Simulation summary

Task: estimate the r2SCAN+rVV10 result for α-sodium hydroxide.
Answer: magnetic moment 0.0 μ_B/atom

Task: estimate the DFT-r2SCAN result for Sn3Sb2Te3 [Pm-3m].
Answer: magnetic moment 0.0 μ_B/atom

Task: estimate the DFT-r2SCAN result for monoclinic Ir4GaGe3 [Pm].
Answer: magnetic moment 0.0 μ_B/atom

Q: What does optB86b-vdW give for orthorhombic ordered In0.5Al0.5PSe4 [P222]?
A: The magnetic moment is 0.0 μ_B/atom.

Task: estimate the DFT-PBEsol result for orthorhombic SrAgScS3 [Cmcm].
Answer: magnetic moment 0.0 μ_B/atom

Q: What does DFT-r2SCAN give for triclinic CaBe2(BO3)2 [P-1]?
A: The magnetic moment is 0.0 μ_B/atom.

Task: estimate the r2SCAN+rVV10 result for hexagonal KHgAs [P63/mmc].
Answer: magnetic moment 0.0 μ_B/atom

Q: What does r2SCAN+rVV10 give for hexagonal BaCd2As2 [P63/mmc]?
A: The magnetic moment is 0.0 μ_B/atom.